According to HSE06 hybrid DFT, W on Hf's site next to a vacancy of O in monoclinic HfO2 (P21/c) (charge -2, spin 1, on the O site with 3 Hf at a mean 2.08 Å, about C1 symmetry, nucleus: Hf with 6 O at 2.07 to 2.40 Å and 1 W at 2.77 Å, 2.77 Å from the atom with the most spin) (remark: hardly checked against measurements for such a metal; the ground state is unsure; the isotropic part lacks core polarization) has an isotropic ¹⁷⁷Hf hyperfine coupling a of -12.5 MHz and an axial ¹⁷⁷Hf hyperfine coupling b (A∥ = a + 2b) of 2.31 MHz.